Simulation summary

compound  symmetry  functional  density of states at the Fermi level [per eV per atom]
In3Ga12Sn  P4/mmm, no. 123  r²SCAN  0.40
La2Al3  Fdd2, no. 43  r²SCAN  0.88
BaBi  C2/m  r2SCAN+rVV10  0.18
CaIrZnGe  R3m, no. 160  r²SCAN  0.36